{"formula": "RaAcTl2", "sg": "Fm-3m", "xc": "DFT-r2SCAN", "mass density [g/cc]": 9.32, "cohesive energy of the solid [eV per atom]": 2.67, "total density of states (TDOS) at EF [per eV per atom]": 0.92}
{"formula": "YbCuAs", "sg": "P6_3/mmc", "xc": "DFT-PBEsol", "PBEsol orientation-averaged coefficient of linear thermal expansion α at 300 K in the full quasiharmonic approximation [10⁻⁶/K]": 15.8, "PBEsol percentage of the other modes' thermal expansion cancelled at 300 K by phonons that stiffen on expansion [%]": 1}
{"formula": "TiMo2B4", "sg": "Immm", "xc": "DFT-r2SCAN", "spin polarization of the current (negative for minority spin) [%]": 0.0, "minimum plasma frequency over all directions [eV]": 5.72, "maximum plasma frequency over all directions [eV]": 5.92, "mean ρλ [10⁻¹⁶ Ω m²]": 9.1, "ρ0λ along the optimal transport axis [10⁻¹⁶ Ω m²]": 8.8, "resistivity scaling figure of merit ρ0 × λ (worst axis) [10⁻¹⁶ Ω m²]": 9.9}
{"formula": "Ta3VBC3", "sg": "Cmcm", "xc": "DFT-PBEsol", "mass density [g/cc]": 12.69, "total density of states (TDOS) at EF [per eV per atom]": 0.36}